beta-Si3N4 (P6_3/m), Zn_i defect, neutral, 1e20 defects/cm³, averaged over directions by PBEsol (partly with r2SCAN force constants) + T-matrix and Boltzmann transport (remark: the same calculation in r2SCAN missed its lab check; this method makes the pure crystal's conductivity far too high; a defect's relative effect may be much too large; rough, as an atom is too loosely held to be harmonic) -> relative lowering of the 300 K lattice thermal conductivity 42 %
the reaction MoHCp(CO)3* → MoH(CO)3* + (Cp)* on Mo(110) precovered with 1.7 (Cp) per nm², 1.75 nm² cell by harmonic transition-state theory on RPBE//rev-vdW-DF2 (remark: only an estimate, as no saddle converged; may be too fast, as any rise to the separated fragments isn't counted) -> log₁₀ of the reaction probability per gas-surface collision at 300 °C, without blocking by the layer -13.1
a Si dangling bond (backed by three Si) near the interface of HfSiO4 on Si(001), 0.5 Å into the Si from interface 2, the lower (001) face of Si against HfSiO4, total charge 0, reaction: Si-Cl + H2O → Si-OH + HCl by r2SCAN+rVV10 (remark: one path at one site in one model; the climb out of an intermediate well exceeds this barrier; more than one step, with one saddle converged; not checked against measurements) -> backward barrier 0.09 eV
H interstitial near the SiO2/GaN(1-100) interface, 0.1 Å into the amorphous SiO2 from interface 1, bonded to 1 N at charge +1, bonded to 1 N at charge -1 by r2SCAN meta-GGA (remark: one site in one model; the H stays a proton, with its electrons on the stack's own atoms; its depth differs with its charge; the same calculation in HSE06 missed its lab check) -> Et − Ev (+1/0), GaN 2.28 eV
dimerized Si(100) (2×1) with a monolayer of F, one on each dimer atom, C atom (bonded to 3 H and Al; one of 2 alike) of intact adsorbed AlMe2(OiPr), coverage 0.85 per nm² by HSE06 ΔSCF on r2SCAN+rVV10 geometries (remark: not checked against measurements; at best metastable, as a reacted form is lower) -> C 1s XPS chemical shift vs. gas-phase DMAI (its C bonded to 3 H and Al) 0.11 eV
Ir(hfac)(CO)2 adsorbed on Ir(111) precovered with 15.5 Zn per nm², 1.61 nm² cell, hfac: hexafluoroacetylacetonate by r2SCAN+rVV10//rev-vdW-DF2 (remark: the same calculation in rev-vdW-DF2 missed its lab check on clean surfaces) -> ΔE_ads (negative for stable adsorption) -1.70 eV
O vacancy with added 2 F near the interface of SiO2 on the polar faces of 4H-SiC, 0.7 Å into the amorphous SiO2 from interface 2, the C face, (000-1), of 4H-SiC against SiO2 by TASK (remark: one site in one model; a metastable level in HSE06; its depth differs with its charge; the same calculation in HSE06 missed its lab check) -> trap energy ET − EV for the 0/-1 transition, with EV of 4H-SiC 2.16 eV, trap energy ET − EV for the -1/-2 transition, with EV of 4H-SiC 2.12 eV
one Ta atom on free-standing pristine monolayer 1H-WSe2, at 2% biaxial tension, at the transition state for passing through by r2SCAN+rVV10 (remark: the spin state depends on the k-mesh; the top is a crossing of two electronic states) -> Ta magnetic moment (Hirshfeld) 2.21 Bohr magnetons, N↑ − N↓ 3 Bohr magnetons
ZrS2 (P-3m1), 1T polytype, in shear on (0001) along [-1100], other stresses relaxed by r2SCAN+rVV10 (remark: the indices depend on the axes' setting, which may be turned 180° about c from the usual one) -> true shear stress at a shear strain of 1.4% 0.14 GPa, true shear stress at a shear strain of 3.5% 0.37 GPa, true shear stress at a shear strain of 7% 0.70 GPa, true shear stress at a shear strain of 10.5% 0.87 GPa, true shear stress at a shear strain of 12.2% 0.89 GPa, true shear stress at a shear strain of 14% 0.88 GPa
amorphous In-Zn-O with In:Zn = 1:3, O atom (neighbours Zn at 1.91 Å (which has 3 O), In at 2.11 Å (6 O), Zn at 2.13 Å (4 O), Zn at 2.18 Å (4 O); 2.73 Å from the defect) at an O vacancy (charge +2; the missing O was bonded to 4 Zn; nearest metals Zn at 1.5 Å, Zn at 1.9 Å, Zn at 2.8 Å, Zn at 2.9 Å and Zn at 3.0 Å) by r2SCAN meta-GGA (remark: not checked against measurements; a learned potential made the glass; includes a lasting rearrangement of the glass; without the cell's charged background, about 0.2 eV higher per unit of positive charge; with the core hole its sign may differ) -> initial-state contribution to the O 1s binding energy shift from the average over O atoms in the defect-free film 0.60 eV, initial-state oxygen 1s core-electron binding energy minus that of the same atom without the defect 0.75 eV
O vacancy decorated with 2 H atoms near the amorphous ZrO2/amorphous Al2O3 interface, 0.1 Å into the amorphous Al2O3 from interface 1 by HSE06 hybrid DFT (remark: one site in one model; this method missed its lab check) -> Fermi-contact term A_iso for Zr-91, atom of highest spin density, q = +1 -83.3 MHz
aqueous oxidation of the Si-H bond of Si(OH)-H on an edge of a ten-atom cage cut from silicon and capped with H, as on a (100) face (a cluster model of silicon) by peracetic acid with HF, 3 further explicit waters, etchant at 1 mol/L, its parts already together, an alternative to the lowest path found, one-step oxidation by r2SCAN-D4/SMD//B3LYP-D4 (remark: this method missed its lab check) -> Gibbs free energy of activation ΔG‡ at 25 °C for the greatest climb from the reactants or any previously reached minimum 54.4 kJ mol⁻¹
ZnInGaO4 (R3m), Rh_In defect, ordered model, neutral, 1e20 defects/cm³ by r2SCAN + T-matrix and Boltzmann transport (remark: this method missed its lab check; the real, disordered material conducts heat much less well) -> average phonon-defect relaxation rate 1/τ at 0.5 THz, mass mismatch only 0.00017 ns⁻¹, average phonon-defect relaxation rate 1/τ at 1 THz, mass mismatch only 0.0028 ns⁻¹, average phonon-defect relaxation rate 1/τ at 1.5 THz, mass mismatch only 0.015 ns⁻¹, average phonon-defect relaxation rate 1/τ at 2 THz, mass mismatch only 0.044 ns⁻¹, average phonon-defect relaxation rate 1/τ at 3 THz, mass mismatch only 5.9 ns⁻¹, average phonon-defect relaxation rate 1/τ at 4 THz, mass mismatch only 1.2 ns⁻¹
bare a-HfO2 surface, surface Hf atom (bonded to 5 O, and to Cl of the adsorbate; 1.9 Å below the adsorbate-free surface's top heavy atom) beside reacted HfCl4 (split into Cl3Hf (on Hf and O) and Cl (on Hf)), coverage 0.84 per nm² by r2SCAN ΔSCF on r2SCAN+rVV10 geometries (remark: its lab check passed, but had no case like this; one small patch, and a learned potential made the glass; other products may be lower; less sure for a transition metal in a compound) -> Hf 4f7/2 CLS relative to the substrate component -0.15 eV, Hf 4f7/2 BE shift from the substrate line (initial-state part only) -0.15 eV, final-state contribution to the Hf 4f7/2 core-level shift relative to the substrate peak 0.00 eV
gaseous TiO(OH), name: hydroxooxotitanium by binary-encounter-Bethe (BEB) theory on G0W0 levels//ωB97X-D3(BJ) (remark: not checked against measurements) -> electron-impact TICS at 8 eV 0.0195 Å², electron-impact TICS at 10 eV 0.134 Å², electron-impact TICS at 12 eV 0.556 Å², electron-impact TICS at 15 eV 1.72 Å², electron-impact TICS at 20 eV 3.43 Å², electron-impact TICS at 30 eV 5.62 Å²
hydroxylated α-Al2O3(0001) (15.3 bridging OH/nm²), Al atom (in C2H5Al; bonded to C, and to 3 O of the surface) of the adsorbed product of the step O-H* + O-AlEt2* → (O)2AlEt* + C2H6 (earlier: AlEt3 monomer binds at O-H and loses Et as C2H6), coverage 0.73 per nm² by r2SCAN+rVV10 (remark: the product may have lower forms) -> vertical offset Δz from the highest non-H atom of the pre-adsorption surface 0.7 Å
reaction SiCl* + H* → HCl* + Si* on Si/Ti-terminated Ti5Si3(0001) by r2SCAN+rVV10//rev-vdW-DF2 (remark: the same calculation in rev-vdW-DF2 missed its lab check; run without spin, with rev-vdW-DF2's change with spin added; the program warned about an electronic state; only an estimate, as no saddle converged) -> ΔE‡ from the separately adsorbed reactants 2.34 eV
atomic O adsorbed on Si-terminated TaSi2(10-12) precovered with 5.9 O per nm², 1.53 nm² cell by r2SCAN+rVV10//rev-vdW-DF2 (remark: the same calculation in rev-vdW-DF2 missed its lab check on clean surfaces; the surface itself rearranges) -> formation energy relative to H2O(g) and H2(g) -1.98 eV, ΔE_ads relative to the clean surface (positive = weaker adsorption) -0.48 eV
bare bixbyite In2O3(111), etch step CH2F2(g) → CH2F (on 1 O) + F (on 2 In) (CH2F2 breaking its C-F bond), 1.78 nm² cell by HSE06-D3(BJ)//r2SCAN+rVV10 (remark: not checked against measurements) -> binding energy of the reactant to the surface (negative if bound) -0.59 eV, energy of reaction (infinitely separated reactants to product) -2.05 eV
Al2SbAs (P-4m2), Ag_i defect, an ordered alloy, with the pure elements as reservoirs by r2SCAN+rVV10 with HSE06 band edges (remark: a lower state may be missing; not checked against measurements) -> defect formation energy at mid-gap 1.24 eV, energetically most favorable charge state, Fermi level halfway between VBM and CBM 1 e
the transition state for diffusion of C into the Si-terminated MnP-type RhSi(011) surface, axes b < a < c, 1.3 C atoms/nm², between its most stable site up to 2.15 Å deep and that 2.15 to 4.3 Å deep by rev-vdW-DF2 -> lower transverse-mode frequency of carbon in the rigid-lattice approximation 372 1/cm, higher frequency of the two C modes orthogonal to the reaction coordinate in a rigid host 479 1/cm
α-cristobalite SiO2(101) with 4.9 single Si-OH groups per nm², etch step (*O)SiF3 + HF(g) + HF(g) → *OH + HF(g) + SiF4(g) (HF breaking the last Si-O back bond, with a second HF as the proton's relay; once the site has reacted with 2 HF), 1.63 nm² cell by ωB97M-V//r2SCAN+rVV10 with a CCSD(T) cluster correction (remark: r2SCAN+rVV10 missed its lab check on barriers; a higher saddle may lie on the way; the saddle covers only a later part of the step; the saddle covers only part of the step) -> ETS − E_products(ads) 1.32 eV
reaction Rh(CH2CHCH2)(CO)2* + H* → Rh(CO)2* + CH3CHCH2* on the Rh(111) surface by harmonic transition-state theory on optB88-vdW//rev-vdW-DF2 (remark: the same calculation in rev-vdW-DF2 missed its lab check on barriers; a ligand is bound by another atom than usual; DFT didn't follow the whole path) -> log10 of the backward rate constant in site⁻¹ s⁻¹ at 300 °C and unit coverages 5.0
second transition state in the aqueous oxidation of the Si-Si bond of SiF3-SiH2BH3⁻ (a cluster model of boron-doped silicon) by H2O2, 3 further explicit waters, etchant at 1 mol/L, multistep oxidation; at this point: Si-O forms, Si-Si breaks, O-O breaks and H transfer by B3LYP-D4/C-PCM -> Si-Si bond distance (bond to the leaving group) 2.430 Å, imag. freq. (abs. value) 460 1/cm
amorphous In-Ga-Zn oxide (In:Ga:Zn = 2:1:2), In atom (bonded to 6 O at 2.14 to 2.41 Å), defect-free, quenched sample 6 by HSE06 on r2SCAN geometries (remark: such values missed their lab check, which had only other elements; a learned potential made the glass) -> C_Q (e²qQ/h) of ¹¹⁵In -153 MHz
aqueous cleavage of the Ge-Ge bond of GeH3-GeH3 (a cluster model of germanium) by HF2⁻ with NH4⁺, 3 further explicit waters, etchant at 1 mol/L, its parts already together, direct path with no adduct by LC-ωPBE-D3(BJ)/SMD//B3LYP-D4 (remark: this method missed its lab check; ωB97M-V's barriers for Ge and SiGe are far above those from measured etch rates) -> Gibbs free energy of activation ΔG‡ at 25 °C for the greatest climb from the reactants or any previously reached minimum 157.8 kJ mol⁻¹, lg(k/s⁻¹) per bond from Eyring theory at 25 °C and c(preassociated etchant) = 1 mol/L -14.9
wurtzite AlN (P63mc), vanadium (V, which isn't a vacancy) on Al's site, net spin 0 μB at charge +2 and 1 μB at charge +1 by HISS (remark: such values missed their lab check) -> luminescence band width at 0 K for capture of an electron by the defect with charge +2 0.68 eV
4H-SiC, F_C-P_C complex, 4H polytype, charge +1, spin 1/2, on the quasi-cubic site of C and the quasi-cubic site of C, about C1 symmetry, nucleus: F with 1 Si at 1.63 Å, part of the defect, 2.23 Å from the atom with the most spin by r2SCAN on HSE06 geometries -> Voronoi atomic spin population ρ 0.060 electrons
WSi2 (I4/mmm), Cd_W defect, rich limits set by the pure elements or spontaneous vacancies, ignoring other compounds by r2SCAN meta-GGA (remark: not checked against measurements; may not be converged with the cell's size) -> Cd impurity formation energy in the W-rich limit, referenced to bulk Cd 5.07 eV, Cd impurity formation energy in the Si-rich limit, referenced to bulk Cd 4.13 eV
GaAs(110), with one OH on each top Ga and one H on each top As, Si atom (in SiH3; bonded to 3 H, and to O of the surface) of the adsorbed product of the step O-H* + SiH3(NiPr2) → O-SiH3* + HNiPr2, coverage 0.74 per nm² by r2SCAN+rVV10 (remark: the surface is metastable, as it has a lower form; the product may have lower forms) -> shortest Si–H bond 1.48 Å, largest bond length d(Si–H) 1.50 Å, length of the Si-O bond to the substrate 1.62 Å, vertical offset Δz from the highest non-H atom of the pre-adsorption surface 1.5 Å
transition state 2 along the aqueous HF2⁻ pathway cleaving Si-C in Si(CH3)(OH)2-CH3, a cluster representing a low-k organosilicate, 3 further explicit waters, etchant at 1 mol/L, associative path; at this point: Si-C breaks and H transfer by ωB97M-V/SMD//B3LYP-D4 -> Si-C Wiberg bond order (bond to the leaving group) 0.35, IAO atomic charge at the Si centre 1.78 e, q_IAO(leaving C) -0.97 e
CoAl (Pm-3m), in biaxial tension in (100), equal strains in the plane, free along its normal by RPBE -> mean in-plane Cauchy stress at a biaxial strain of 0.8% 2.31 GPa, mean in-plane Cauchy stress at a biaxial strain of 2% 5.75 GPa, mean in-plane Cauchy stress at a biaxial strain of 4% 10.9 GPa